First-principles data

In3AsS2 (Immm) / r2SCAN meta-GGA / ΔHf -0.5 eV atom⁻¹
ZnSrBaP2 (Cmc21) / DFT-LDA (remark: doubtful: it includes the strain energy of another functional's geometry) / ΔHf -1.0 eV atom⁻¹
Pb2SnSr3Ba3Ge3 (C2) / AM05 (remark: doubtful: it includes the strain energy of another functional's geometry) / ΔHf -0.7 eV atom⁻¹
Mn2ZrB2 (I4/mmm) / HSE06 hybrid DFT (remark: doubtful: it includes the strain energy of another functional's geometry) / ΔHf -0.2 eV atom⁻¹
Ni5In (Cmmm) / GAM (remark: doubtful: it includes the strain energy of another functional's geometry) / ΔHf 0.0 eV atom⁻¹
Zn2AgMg4Sr (R-3m) / PET-MAD-S 1.6 (machine-learned potential) / ΔHf -0.1 eV atom⁻¹
vacancy-ordered double perovskite TiK2Cl6 (Fm-3m) / r²SCAN+rVV10 / ΔHf -2.2 eV atom⁻¹ [observed: formation enthalpy = -1747 kJ/mol, or -2.012 eV/atom]
YHfCu4 (P4/mmm) / BEEF-vdW / ΔHf -0.2 eV atom⁻¹
Ga2CaSiN4 (I-42m) / DFT-LDA (remark: doubtful: it includes the strain energy of another functional's geometry) / ΔHf -1.0 eV atom⁻¹
RuTaPb2O6 (R-3) / DFT (PBEsol) / ΔHf -1.7 eV atom⁻¹
Hg2CdS3 (Imm2) / HSE06 hybrid DFT / ΔHf -0.4 eV atom⁻¹
Sc2In2AlGa2N7 (Cm) / PET-MAD-S 1.6+D3(BJ) (machine-learned potential) / ΔHf -0.9 eV atom⁻¹